| Crystal | Space group | Functional | Density ρ [g/cm³] | Formation energy with respect to competing phases [meV/atom] | E_coh [eV atom⁻¹] | experimental value |
|---|---|---|---|---|---|---|
| rhombohedral FeF3 | R-3c | r²SCAN | 3.65 | -258 | 4.45 | density = 3.52 g/cm³ (293 K), cohesive energy = 4.25 eV per atom (heats of formation) |